RPBE on rescaled rev-vdW-DF2 geometries gives B diffusion in Ir toward the stepped (211) surface (1.4 B atoms/nm², from the lowest-energy site at a depth of 2.15–4.3 Å to the lowest-energy site within 2.15 Å below the surface) (remark: not checked against measurements) an overall barrier (without zero-point energy) of 1.60 eV.